Relaxed structures from a DFT study of the reaction In-O + NH3 → In-NH2 + H-O of one molecule with one In-O bond in amorphous InGaZnO4

They can include metastable forms, forms that only their symmetry keeps from distorting, and reference structures, such as a clean host or a free molecule. Many lattices were held, and may come from another functional. Learned potentials proposed many of the starting structures, and made any amorphous part.

A cell of the film with the gas or its products, at a minimum along the reaction's path (15 Ga, 3 H, 15 In, 1 N, 60 O and 15 Zn atoms), relaxed in r2SCAN+rVV10:
109
Lattice="10.9419 -0.1545 -0.3054 -0.1543 10.8275 0.1585 -0.3011 0.157 10.7519" pbc="T T T"
Zn 6.961 0.852 -0.017
O 7.355 9.869 0.01
In 5.387 5.501 0.183
O 1.699 9.422 0.392
O 0.275 3.71 0.642
In 10.444 8.709 0.648
Zn 5.825 8.722 0.665
O 8.98 7.231 0.934
In 10.13 1.404 0.999
O 1.695 6.135 1.046
Ga 2.928 10.773 1.042
O 2.958 1.93 1.202
O 4.672 10.298 1.189
O 4.367 7.124 1.279
O 6.308 1.835 1.499
Ga 4.702 2.779 1.483
O 9.085 3.207 1.684
O 9.661 10.315 1.764
O 4.89 4.534 2.196
In 3.189 5.94 2.631
O 6.728 9.061 2.586
In 0.083 4.237 2.685
Ga 8.859 6.728 2.731
N 0.54 8.462 2.73
In 5.642 0.044 2.849
Zn 7.699 2.531 2.769
H 1.073 9.352 2.798
O 2.328 10.567 2.848
H 1.163 7.677 2.971
Ga 8.422 9.844 3.021
O 7.151 6.318 3.11
In 2.342 1.766 3.238
O 0.22 2.088 3.166
O 4.49 1.781 3.42
O 2.121 4.161 3.395
O 10.199 5.662 3.389
H -0.202 8.478 3.435
O 7.693 0.556 3.509
Ga 5.921 5.002 3.722
O 9.146 8.291 3.759
Ga 6.243 7.894 3.945
O 2.447 7.226 4.066
Zn 2.799 9.144 4.13
O 6.879 3.524 4.165
O 4.988 6.555 4.173
O 4.742 9.454 4.461
In 10.752 1.818 4.99
O 9.657 10.671 5.081
In 5.423 2.384 5.198
O 4.507 4.261 5.205
Zn 10.386 8.923 5.242
O 2.034 1.939 5.296
O 8.786 2.314 5.44
Zn 10.271 5.701 5.36
Ga 8.168 0.524 5.478
O 1.434 9.484 5.537
In 2.401 4.075 5.566
Zn 3.76 6.799 5.556
O 6.912 8.321 5.637
O 6.305 0.561 5.814
O 0.25 4.095 5.899
O 8.379 5.476 6.068
Ga 5.105 9.689 6.306
O 10.591 7.354 6.371
Ga 8.211 3.698 6.523
In 1.975 0.331 6.647
O 2.361 5.911 6.636
Ga 7.389 6.911 6.729
O 3.866 8.201 6.902
O 4.013 0.176 6.965
O 6.5 3.143 7.031
In 1.723 7.915 7.131
Zn 5.128 4.57 7.163
O 0.345 1.565 7.441
O 8.342 0.353 7.473
O 5.817 6.288 7.473
O 3.516 3.502 7.558
Zn 6.643 1.314 7.744
Zn 0.231 3.56 7.787
O 5.872 9.38 8.005
O 9.274 3.391 8.061
O 1.324 9.699 8.191
O 8.21 7.538 8.33
Zn 2.763 5.147 8.416
Zn 10.183 7.469 8.352
Zn 9.668 1.401 8.468
Ga 4.955 7.698 8.54
In 7.77 9.555 8.928
Ga 4.084 10.608 8.954
Zn 3.935 2.494 9.134
O 5.428 1.191 9.175
O 1.291 4.206 9.242
O 1.054 7.04 9.166
O 3.793 6.376 9.372
O 9.956 9.326 9.395
O 2.763 0.773 9.631
O 9.617 5.764 9.709
O 3.941 8.964 9.671
Ga 0.756 10.571 9.656
O 8.423 1.777 10.119
Ga 7.88 6.661 10.117
O 6.159 7.457 10.135
In 8.705 3.843 10.186
O 0.14 1.257 10.305
O 7.046 5.019 10.418
Ga 0.473 5.526 10.374
Zn 1.476 2.749 10.546
O 4.226 3.737 10.544
In 2.514 7.758 10.615

A cell of the film with the gas or its products, at a minimum along the reaction's path (15 Ga, 3 H, 15 In, 1 N, 60 O and 15 Zn atoms), relaxed in r2SCAN+rVV10:
109
Lattice="10.9419 -0.1545 -0.3054 -0.1543 10.8275 0.1585 -0.3011 0.157 10.7519" pbc="T T T"
O 7.573 9.701 0.022
Zn 7.034 0.713 0.096
In 5.373 5.463 0.214
O 1.946 9.394 0.407
O 0.343 3.581 0.692
Zn 5.837 8.639 0.727
In 9.495 8.902 0.792
O 8.724 6.998 1.029
Ga 3.027 10.791 1.05
In 10.216 1.461 1.061
O 1.733 6.037 1.075
O 4.792 10.287 1.2
O 2.997 1.923 1.279
O 4.387 7.109 1.31
O 6.345 1.808 1.532
Ga 4.735 2.765 1.545
O 9.1 3.252 1.725
H 0.801 7.475 1.726
O 9.517 10.519 2.039
N 0.358 8.314 2.13
H 1.05 9.069 2.137
O 4.908 4.532 2.24
In 0.153 4.247 2.712
In 3.18 5.976 2.703
O 6.812 9.088 2.709
Zn 7.706 2.541 2.801
O 2.354 10.557 2.836
In 5.64 0.013 2.92
Ga 8.833 6.638 2.854
H 0.106 8.085 3.09
O 0.249 2.11 3.244
In 2.368 1.729 3.302
O 7.147 6.301 3.354
Ga 8.472 9.924 3.435
O 4.514 1.767 3.475
O 2.164 4.164 3.461
O 10.219 5.608 3.453
O 7.571 0.634 3.689
O 9.299 8.252 3.694
Ga 5.864 4.994 3.817
Ga 6.215 7.901 4.023
O 2.308 7.264 4.081
Zn 2.64 9.141 4.082
O 6.898 3.535 4.206
O 4.897 6.586 4.181
O 4.702 9.435 4.535
In 10.739 1.797 5.018
O 9.522 10.575 5.079
In 5.472 2.383 5.232
O 4.538 4.254 5.24
Zn 10.458 8.829 5.176
O 2.039 1.899 5.362
Zn 10.338 5.677 5.415
O 8.796 2.298 5.531
Zn 3.647 6.874 5.547
Ga 8.106 0.552 5.602
In 2.427 4.036 5.62
O 7.077 8.309 5.62
O 1.409 9.519 5.624
O 0.27 4.06 5.948
O 6.241 0.575 5.974
O 8.446 5.437 6.133
O 10.589 7.328 6.445
Ga 4.962 9.746 6.373
Ga 8.238 3.688 6.608
O 2.344 5.89 6.663
Ga 7.42 6.873 6.702
In 1.914 0.341 6.799
O 3.796 8.209 6.957
O 3.949 0.18 7.094
O 6.521 3.151 7.099
Zn 5.145 4.581 7.196
In 1.687 7.91 7.223
O 0.27 1.551 7.444
O 5.806 6.314 7.412
O 8.355 0.35 7.54
O 3.571 3.484 7.6
Zn 6.663 1.353 7.845
Zn 0.213 3.543 7.823
O 5.883 9.292 7.949
O 9.28 3.347 8.152
O 1.264 9.684 8.318
Zn 2.751 5.114 8.434
O 8.21 7.424 8.352
Zn 10.175 7.338 8.454
Ga 4.952 7.669 8.536
Zn 9.701 1.362 8.555
In 7.75 9.459 8.788
Ga 4.034 10.624 9.071
Zn 4.072 2.497 9.174
O 1.066 6.958 9.217
O 5.515 1.092 9.288
O 1.314 4.122 9.271
O 3.801 6.343 9.378
O 9.861 9.169 9.537
O 2.843 0.896 9.704
O 4.004 8.944 9.702
O 9.633 5.684 9.807
Ga 0.57 10.289 9.868
Ga 7.827 6.542 10.094
O 6.144 7.414 10.144
O 8.451 1.705 10.206
In 8.671 3.782 10.255
O 6.965 4.909 10.261
O 0.145 1.117 10.364
Ga 0.496 5.413 10.421
Zn 1.57 2.585 10.491
O 4.238 3.718 10.602
In 2.549 7.712 10.623

A cell of the film with the gas or its products, at a minimum along the reaction's path (15 Ga, 3 H, 15 In, 1 N, 60 O and 15 Zn atoms), relaxed in r2SCAN+rVV10:
109
Lattice="10.9419 -0.1545 -0.3054 -0.1543 10.8275 0.1585 -0.3011 0.157 10.7519" pbc="T T T"
Zn 6.951 0.866 -0.021
O 7.321 9.879 -0.007
In 5.387 5.511 0.178
O 1.721 9.419 0.384
O 0.262 3.701 0.626
Zn 5.809 8.734 0.657
In 10.469 8.662 0.712
O 8.926 7.218 0.95
In 10.114 1.399 0.993
O 1.743 6.084 1.001
Ga 2.923 10.779 1.035
O 2.96 1.949 1.19
O 4.678 10.338 1.161
O 4.373 7.141 1.267
O 6.31 1.853 1.498
Ga 4.703 2.793 1.472
O 9.074 3.209 1.669
O 9.604 10.317 1.731
O 4.882 4.544 2.192
In 3.186 5.953 2.621
O 6.691 9.069 2.567
In 0.077 4.25 2.667
Ga 8.812 6.732 2.749
In 5.627 0.069 2.832
Zn 7.698 2.544 2.774
N 0.556 8.404 2.758
H 0.978 9.343 2.837
O 2.364 10.597 2.844
Ga 8.393 9.839 3.002
H 10.719 8.262 3.112
In 2.347 1.782 3.232
O 0.223 2.104 3.151
O 7.098 6.334 3.168
O 4.496 1.814 3.427
O 2.12 4.183 3.394
O 10.128 5.625 3.393
H 1.455 7.569 3.429
O 7.681 0.556 3.51
Ga 5.873 5.008 3.744
O 9.072 8.291 3.786
Ga 6.16 7.914 3.917
O 2.327 7.249 3.998
O 4.858 6.583 4.13
Zn 2.807 9.171 4.12
O 6.878 3.543 4.164
O 4.732 9.471 4.446
In 10.764 1.832 4.975
O 9.676 10.685 5.07
In 5.444 2.389 5.205
O 4.551 4.293 5.247
Zn 10.408 8.929 5.175
O 2.047 1.958 5.294
Zn 10.259 5.706 5.348
O 8.795 2.321 5.429
Ga 8.186 0.525 5.468
O 1.448 9.507 5.52
In 2.42 4.095 5.555
O 6.817 8.303 5.63
O 6.32 0.562 5.818
O 0.267 4.119 5.896
Zn 4.135 6.635 5.859
O 8.369 5.479 6.077
O 10.607 7.36 6.336
Ga 5.117 9.699 6.298
Ga 8.229 3.697 6.521
O 2.447 5.933 6.604
In 1.973 0.344 6.658
Ga 7.377 6.916 6.709
O 3.872 8.243 6.913
O 4.015 0.188 6.96
O 6.534 3.114 7.05
In 1.744 7.918 7.054
Zn 5.173 4.472 7.301
O 5.724 6.297 7.344
O 0.343 1.577 7.423
O 8.367 0.332 7.466
O 3.509 3.504 7.573
Zn 6.665 1.274 7.758
Zn 0.243 3.561 7.772
O 5.887 9.399 8.008
O 9.292 3.4 8.056
O 1.286 9.685 8.169
O 8.202 7.524 8.301
Zn 10.201 7.467 8.327
Zn 2.737 5.172 8.413
Zn 9.675 1.407 8.458
Ga 4.953 7.745 8.563
In 7.792 9.545 8.944
Ga 4.086 10.625 8.951
O 1.074 7.009 9.124
O 5.422 1.211 9.167
Zn 3.895 2.484 9.153
O 1.297 4.188 9.233
O 3.813 6.383 9.351
O 9.954 9.263 9.442
O 2.751 0.78 9.612
O 9.624 5.776 9.71
O 3.934 8.983 9.679
Ga 0.728 10.529 9.658
O 8.415 1.782 10.099
Ga 7.888 6.662 10.108
O 6.165 7.462 10.11
In 8.704 3.845 10.179
O 0.127 1.233 10.292
O 7.03 5.018 10.335
Ga 0.476 5.512 10.353
Zn 1.457 2.726 10.534
O 4.247 3.748 10.531
In 2.502 7.755 10.601

A cell of the film after the reaction (15 Ga, 3 H, 15 In, 1 N, 60 O and 15 Zn atoms), relaxed in r2SCAN+rVV10:
109
Lattice="10.9419 -0.1545 -0.3054 -0.1543 10.8275 0.1585 -0.3011 0.157 10.7519" pbc="T T T"
Zn 7.039 0.76 0.026
In 5.375 5.485 0.099
O 1.831 9.359 0.444
In 9.43 8.944 0.65
O 0.353 3.597 0.667
Zn 5.84 8.663 0.678
In 10.228 1.496 1.03
O 1.786 6.005 1.046
O 8.413 7.103 0.977
Ga 2.953 10.754 1.063
O 3.007 1.936 1.243
O 4.416 7.108 1.23
O 4.725 10.271 1.196
O 6.351 1.808 1.488
Ga 4.75 2.779 1.514
H 0.51 7.402 1.597
O 9.101 3.305 1.673
O 9.51 10.538 1.955
N -0.131 7.99 2.136
O 5.034 4.564 2.176
In 3.308 5.918 2.62
H 0.443 8.685 2.618
Zn 7.72 2.568 2.74
In 0.181 4.288 2.671
Ga 9.176 6.863 2.715
O 6.817 9.171 2.655
O 2.254 10.61 2.822
In 5.639 0.052 2.879
O 0.253 2.176 3.218
In 2.376 1.775 3.267
O 4.524 1.853 3.418
O 2.218 4.211 3.428
O 7.417 6.337 3.385
Ga 8.506 10.025 3.391
O 10.287 5.594 3.5
O 7.588 0.701 3.652
Ga 6.052 5.091 3.697
H 1.325 7.177 3.749
O 2.284 7.329 3.839
Ga 6.45 7.873 3.912
O 9.137 8.353 3.884
O 4.966 6.668 4.047
Zn 2.691 9.253 4.091
O 6.93 3.567 4.15
O 4.601 9.597 4.495
In 10.762 1.866 5
O 9.56 10.695 5.061
In 5.479 2.48 5.175
Zn 10.441 8.905 5.189
O 2.056 1.933 5.332
O 4.588 4.378 5.254
Zn 10.285 5.676 5.435
O 8.823 2.389 5.514
Ga 8.118 0.656 5.56
In 2.469 4.068 5.586
O 1.409 9.515 5.579
O 6.888 8.35 5.652
Zn 4.183 6.672 5.786
O 6.239 0.651 5.909
O 0.326 4.106 5.971
O 8.422 5.464 6.162
Ga 4.977 9.797 6.306
O 10.62 7.348 6.412
O 2.469 5.965 6.537
Ga 8.257 3.716 6.651
Ga 7.387 6.9 6.665
In 1.911 0.352 6.761
O 3.828 8.257 6.883
O 3.942 0.221 7.061
O 6.541 3.161 7.091
In 1.738 7.917 7.128
Zn 5.185 4.522 7.318
O 5.706 6.345 7.276
O 0.277 1.557 7.423
O 8.333 0.417 7.493
O 3.549 3.511 7.59
Zn 6.592 1.339 7.8
Zn 0.25 3.527 7.819
O 5.83 9.406 7.95
O 9.322 3.394 8.162
O 8.199 7.447 8.285
O 1.278 9.669 8.273
Zn 2.686 5.174 8.36
Zn 10.194 7.39 8.407
Zn 9.689 1.384 8.541
Ga 4.901 7.753 8.511
In 7.739 9.493 8.689
Ga 4.016 10.647 9.035
Zn 3.977 2.499 9.172
O 1.067 6.939 9.163
O 5.461 1.145 9.268
O 1.332 4.134 9.26
O 3.775 6.373 9.3
O 9.843 9.229 9.409
O 2.779 0.864 9.682
O 3.931 8.974 9.674
Ga 0.595 10.313 9.824
O 9.633 5.755 9.872
O 6.936 4.933 10.05
Ga 7.796 6.586 10.03
O 6.097 7.454 10.014
O 8.452 1.753 10.18
In 8.663 3.834 10.242
O 0.131 1.134 10.328
Ga 0.502 5.43 10.394
Zn 1.556 2.593 10.484
O 4.23 3.738 10.576
In 2.505 7.73 10.613
O 7.227 9.908 10.671

A cell of the film after the gas was taken out (15 Ga, 15 In, 60 O and 15 Zn atoms), relaxed in r2SCAN+rVV10:
105
Lattice="10.9419 -0.1545 -0.3054 -0.1543 10.8275 0.1585 -0.3011 0.157 10.7519" pbc="T T T"
Zn 6.986 0.865 0.026
O 7.238 9.874 -0.015
In 5.409 5.533 0.187
O 0.345 3.623 0.641
O 1.558 9.252 0.594
Zn 5.785 8.72 0.675
In 10.184 1.496 0.949
O 9.129 7.12 0.89
O 1.652 6.114 1.038
In 10.457 8.725 0.993
Ga 2.85 10.739 1.159
O 2.971 1.95 1.253
O 4.357 7.125 1.259
O 4.574 10.187 1.345
O 6.28 1.841 1.5
Ga 4.686 2.795 1.521
O 9.072 3.262 1.621
O 9.618 10.453 1.736
O 4.886 4.569 2.206
In 0.111 4.273 2.645
In 3.148 5.976 2.622
Zn 7.709 2.564 2.737
Ga 8.921 6.69 2.7
O 6.882 9.133 2.681
In 5.679 0.031 2.898
O 2.099 10.623 2.866
O 7.188 6.367 3.058
O 0.188 2.146 3.19
O 9.685 8.339 3.228
Ga 8.57 9.958 3.175
In 2.327 1.818 3.271
O 4.485 1.765 3.443
O 2.131 4.185 3.404
O 10.152 5.564 3.443
O 7.649 0.663 3.545
Ga 5.938 5.063 3.705
O 2.373 7.293 3.997
Ga 6.314 7.937 3.975
Zn 2.616 9.17 3.98
O 6.923 3.592 4.146
O 5.031 6.624 4.197
O 4.727 9.443 4.524
O 9.525 10.527 4.915
In 10.703 1.827 4.959
Zn 10.486 8.793 4.996
O 4.521 4.284 5.149
In 5.482 2.43 5.157
O 2.018 1.935 5.328
Zn 10.282 5.661 5.4
O 7.399 8.258 5.438
Ga 8.11 0.457 5.508
O 8.749 2.241 5.494
Zn 3.697 6.937 5.476
In 2.411 4.077 5.567
O 1.431 9.503 5.565
O 6.227 0.577 5.855
O 0.259 4.07 5.924
O 8.406 5.417 6.106
O 10.567 7.36 6.345
Ga 4.9 9.793 6.371
Ga 8.199 3.657 6.553
O 2.365 5.939 6.574
In 1.872 0.322 6.703
Ga 7.491 6.935 6.695
O 3.786 8.24 6.931
Zn 5.158 4.683 7.031
O 3.902 0.219 7.119
O 6.469 3.133 7.066
In 1.677 7.92 7.136
O 0.245 1.53 7.37
O 5.853 6.382 7.363
O 8.313 0.289 7.479
O 3.57 3.596 7.529
Zn 6.605 1.253 7.759
Zn 0.218 3.527 7.794
O 5.949 9.272 7.846
O 9.275 3.337 8.066
O 8.259 7.514 8.334
O 1.24 9.671 8.274
Zn 2.727 5.213 8.379
Zn 10.219 7.495 8.405
Zn 9.637 1.356 8.458
Ga 4.984 7.723 8.504
Zn 4.3 2.754 9.033
In 7.755 9.501 8.969
O 1.084 6.975 9.137
Ga 3.914 10.685 9.113
O 5.382 1.186 9.219
O 1.334 4.15 9.218
O 3.839 6.388 9.336
O 9.897 9.23 9.602
O 9.643 5.673 9.655
O 3.965 8.98 9.689
Ga 0.626 10.417 9.804
O 2.603 0.627 9.853
O 8.388 1.766 10.099
In 8.665 3.825 10.144
Ga 7.93 6.646 10.086
O 6.207 7.476 10.132
O 0.099 1.23 10.255
O 7.027 5.026 10.335
Ga 0.48 5.44 10.365
Zn 1.581 2.628 10.455
O 4.221 3.781 10.581
In 2.506 7.728 10.594

A cell of the film with the gas or its products, at a minimum along the reaction's path (15 Ga, 3 H, 15 In, 1 N, 60 O and 15 Zn atoms), relaxed in r2SCAN+rVV10:
109
Lattice="10.7623 0.0658 0.0979 0.0632 10.8061 0.1781 0.0955 0.1814 10.9394" pbc="T T T"
In 1.566 4.784 0.153
In 9.99 2.011 0.278
O 7.606 8.44 0.261
O 2.83 10.658 0.381
O 3.529 2.45 0.527
O 8.55 0.467 0.73
O 6.366 2.472 0.876
O 0.126 6.289 0.923
O 10.775 9.095 0.936
In 3.863 6.822 1.022
Ga 4.088 0.805 1.12
Ga 9.459 5.114 1.286
O 10.711 3.673 1.417
O 5.636 10.613 1.557
O 6.044 5.876 1.669
Zn 7.483 7.278 1.746
O 2.896 4.961 1.762
O 0.114 0.949 1.916
In 1.54 10.152 1.957
O 2.128 8.149 2.305
Zn 3.393 3.07 2.493
Ga 6.859 2.532 2.628
O 8.27 3.732 2.555
Zn 10.811 7.577 2.641
O 3.148 0.992 2.715
O 8.91 6.332 2.66
N 4.698 7.863 2.777
H 5.697 8.012 2.946
H 4.254 8.768 2.915
In 9.11 10.704 2.873
O 7.534 9.032 3.109
Zn 5.476 5.154 3.311
In 10.802 2.655 3.443
O 5.25 3.129 3.41
Zn 6.131 10.369 3.459
O 7.326 1.034 3.618
Zn 2.104 5.228 3.588
H 4.38 7.245 3.553
O 1.947 3.272 3.946
Ga 8.491 5.055 3.958
O 10.026 9.061 3.955
O 3.896 5.654 4.213
O 0.935 6.61 4.217
Zn 2.26 8.144 4.267
O 1.632 10.079 4.316
Ga 3.129 0.248 4.389
O 9.889 1.022 4.471
O 4.646 9.949 4.524
O 10.013 4.257 4.587
O 6.849 4.941 4.833
Ga 8.214 8.557 4.807
Zn 5.569 3.41 5.347
O 8.872 6.837 5.329
Ga 10.742 10.233 5.431
Zn 8.093 1.143 5.532
O 6.486 7.978 5.494
Ga 10.662 6.81 5.818
O 3.416 7.905 5.772
O 3.302 1.167 5.905
Zn 2.415 2.873 5.851
Zn 3.877 5.834 6.054
Ga 5.017 8.964 6.106
O 8.736 9.899 6.09
Zn 9.896 3.971 6.463
In 7.144 6.274 6.531
O 0.534 8.289 6.544
O 6.55 2.271 6.58
O 4.085 3.675 6.578
O 6.093 10.387 6.799
O 8.996 2.279 6.892
O 0.558 10.767 7.016
O 0.916 3.09 7.072
O 10.642 5.667 7.23
In 4.893 1.189 7.274
O 5.291 6.045 7.438
O 2.603 5.782 7.609
O 8.193 4.827 7.659
In 2.461 7.834 7.668
Ga 7.635 3.075 8.032
O 4.341 8.797 8.02
In 7.672 9.763 8.004
In 10.494 1.539 8.132
Ga 1.255 4.595 8.136
Ga 10.833 9.357 8.243
O 7.536 7.633 8.318
In 4.403 4.433 8.561
O 3.718 0.987 8.89
In 9.289 6.08 9.033
O 9.447 10.405 8.992
In 5.565 7.42 9.08
O 1.691 9.133 9.149
O 6.148 3.358 9.173
O 2.579 3.785 9.391
O 10.292 7.86 9.387
O 8.777 2.448 9.522
O 0.143 4.754 9.611
Zn 3.488 9.905 9.636
O 6.611 10.8 9.619
O 0.818 1.558 9.814
Ga 2.617 1.953 10
O 4.94 5.756 10.207
Zn 7.225 1.535 10.425
O 2.445 6.911 10.45
Ga 0.865 7.89 10.637
O 4.82 8.616 10.691
O 8.351 5.457 10.83
Zn 9.266 9.748 10.86
In 6.464 4.577 11.042
Ga 6.257 9.724 11.094

A cell of the film with the gas or its products, at a minimum along the reaction's path (15 Ga, 3 H, 15 In, 1 N, 60 O and 15 Zn atoms), relaxed in r2SCAN+rVV10:
109
Lattice="10.7623 0.0658 0.0979 0.0632 10.8061 0.1781 0.0955 0.1814 10.9394" pbc="T T T"
In 1.511 4.769 0.188
In 9.975 2.031 0.291
O 7.609 8.359 0.365
O 2.828 10.673 0.407
O 3.589 2.439 0.52
O 8.631 0.389 0.721
O 6.433 2.356 0.883
In 4.091 6.532 0.948
O 0.092 6.308 1.032
O 0.094 8.991 0.996
Ga 4.132 0.797 1.117
Ga 9.373 5.164 1.284
O 10.656 3.716 1.407
O 5.647 10.557 1.544
O 6.003 5.488 1.644
O 2.864 4.879 1.769
O 0.087 1.03 1.959
Zn 7.084 7.365 1.991
In 1.533 10.288 2.02
H 3.394 8.458 2.238
H 5.026 8.814 2.298
N 5.126 7.805 2.406
O 2.43 8.362 2.352
Zn 3.36 3.037 2.506
Ga 6.838 2.562 2.648
O 8.324 3.676 2.619
O 8.713 6.372 2.636
O 3.154 0.967 2.713
Zn 10.474 7.586 2.705
In 9.104 10.754 2.922
O 7.621 9.164 3.197
O 5.209 3.073 3.437
Zn 5.373 5.12 3.372
H 4.918 7.6 3.387
In 10.728 2.733 3.465
Zn 6.139 10.374 3.49
Zn 2.057 5.247 3.569
O 7.309 1.072 3.655
O 1.907 3.284 3.956
Ga 8.448 5.067 3.958
O 10.065 9.091 4.007
O 0.914 6.709 4.14
O 3.819 5.782 4.164
Zn 2.315 8.14 4.308
Ga 3.176 0.229 4.402
O 1.649 10.095 4.354
O 9.9 1.053 4.515
O 4.633 9.856 4.479
O 10.014 4.363 4.614
O 6.82 4.914 4.841
Ga 8.231 8.6 4.868
O 8.892 6.863 5.327
Zn 5.545 3.333 5.358
O 6.516 7.968 5.507
Ga 10.77 10.269 5.479
Zn 8.084 1.152 5.551
Zn 2.414 2.853 5.848
Ga 10.687 6.832 5.805
O 3.426 7.907 5.815
O 3.419 1.2 5.879
Zn 3.873 5.846 6.019
Ga 5.042 8.945 6.096
O 8.793 9.922 6.141
O 4.05 3.762 6.508
Zn 9.895 3.986 6.483
In 7.167 6.248 6.516
O 6.544 2.245 6.602
O 0.552 8.279 6.611
O 6.158 10.361 6.763
O 9.008 2.281 6.907
O 0.92 3.096 7.081
O 0.604 10.762 7.075
O 10.658 5.69 7.225
In 4.949 1.095 7.342
O 5.304 6.06 7.401
O 2.622 5.797 7.641
O 8.204 4.815 7.669
In 2.49 7.847 7.696
Ga 7.635 3.061 8.038
O 4.371 8.834 8.005
In 7.728 9.753 8.019
Ga 1.27 4.606 8.141
In 10.504 1.542 8.159
O 7.595 7.62 8.309
Ga 10.866 9.351 8.314
In 4.386 4.437 8.506
O 3.688 0.951 8.886
In 9.298 6.112 9.036
In 5.603 7.427 9.025
O 6.099 3.295 9.119
O 9.477 10.39 9.058
O 1.72 9.091 9.224
O 2.588 3.782 9.399
O 8.76 2.428 9.532
O 10.292 7.889 9.526
O 0.157 4.798 9.605
O 6.614 10.752 9.601
Zn 3.51 9.877 9.696
O 0.824 1.586 9.847
Ga 2.637 1.956 10.012
O 5.024 5.724 10.119
Zn 7.308 1.402 10.464
O 2.479 6.865 10.569
O 4.838 8.579 10.638
Ga 0.926 7.874 10.739
O 8.354 5.359 10.769
In 6.495 4.42 10.946
Zn 9.302 9.602 10.932
Ga 6.287 9.654 11.08

A cell of the film after the reaction (15 Ga, 3 H, 15 In, 1 N, 60 O and 15 Zn atoms), relaxed in r2SCAN+rVV10:
109
Lattice="10.7623 0.0658 0.0979 0.0632 10.8061 0.1781 0.0955 0.1814 10.9394" pbc="T T T"
In 1.534 4.775 0.184
In 9.971 2.036 0.293
O 7.631 8.336 0.392
O 2.853 10.68 0.377
O 3.59 2.446 0.521
O 8.628 0.388 0.719
O 6.418 2.341 0.891
In 4.097 6.544 0.936
O 0.128 6.338 1.03
O 0.099 9.005 0.987
Ga 4.157 0.804 1.1
Ga 9.419 5.21 1.242
O 10.653 3.739 1.398
O 6.033 5.489 1.637
O 5.641 10.532 1.562
O 2.878 4.899 1.775
O 0.084 1.04 1.953
Zn 7.093 7.353 2.013
In 1.542 10.306 1.983
O 2.43 8.372 2.348
H 3.396 8.462 2.25
H 5.021 8.785 2.326
N 5.119 7.776 2.438
Zn 3.353 3.035 2.508
O 8.734 6.341 2.627
O 3.151 0.962 2.686
Ga 6.828 2.518 2.661
O 8.341 3.59 2.671
Zn 10.479 7.605 2.705
In 9.094 10.748 2.914
O 7.612 9.133 3.196
Zn 5.36 5.107 3.332
O 5.208 3.06 3.446
H 4.91 7.582 3.422
In 10.69 2.748 3.452
Zn 6.128 10.337 3.502
Zn 2.043 5.249 3.57
O 7.294 1.026 3.657
O 1.886 3.283 3.937
Ga 8.446 5.033 3.936
O 10.045 9.099 4.017
O 0.915 6.72 4.134
O 3.82 5.646 4.226
Zn 2.287 8.172 4.316
O 1.618 10.098 4.32
Ga 3.15 0.221 4.368
O 9.883 1.065 4.506
O 4.609 9.85 4.484
O 10.025 4.392 4.62
O 6.817 4.958 4.822
Ga 8.218 8.615 4.882
O 8.886 6.886 5.332
Zn 5.579 3.417 5.356
Zn 8.08 1.175 5.548
Ga 10.755 10.292 5.467
O 6.502 8.009 5.554
Zn 2.397 2.855 5.82
Ga 10.68 6.833 5.796
O 3.416 7.902 5.812
O 3.289 1.143 5.875
Zn 3.904 5.886 6.043
Ga 5.015 8.984 6.128
O 8.758 9.949 6.145
Zn 9.909 3.991 6.482
In 7.179 6.269 6.515
O 6.59 2.277 6.559
O 4.094 3.577 6.604
O 0.554 8.272 6.611
O 6.077 10.422 6.807
O 9.032 2.29 6.914
O 0.927 3.098 7.083
O 0.589 10.76 7.063
In 4.876 1.254 7.249
O 10.674 5.697 7.223
O 5.322 6.015 7.403
O 2.647 5.766 7.623
O 8.213 4.827 7.663
In 2.47 7.822 7.706
Ga 7.653 3.069 8.031
O 4.356 8.784 8.021
In 7.682 9.789 8.014
Ga 1.276 4.598 8.144
In 10.512 1.538 8.164
O 7.593 7.637 8.31
Ga 10.857 9.354 8.304
In 4.391 4.418 8.533
O 3.72 0.977 8.872
In 9.306 6.126 9.021
In 5.614 7.408 9.031
O 9.465 10.391 9.047
O 6.124 3.285 9.123
O 1.724 9.108 9.213
O 2.583 3.781 9.415
O 8.764 2.437 9.539
O 10.301 7.895 9.524
O 0.167 4.822 9.607
O 6.629 10.725 9.645
Zn 3.554 9.893 9.65
O 0.825 1.586 9.852
Ga 2.644 1.941 10.011
O 5.037 5.709 10.128
Zn 7.303 1.405 10.454
O 2.492 6.87 10.542
O 4.856 8.561 10.65
Ga 0.947 7.898 10.726
O 8.368 5.362 10.759
Zn 9.299 9.606 10.916
In 6.519 4.407 10.951
Ga 6.307 9.629 11.11
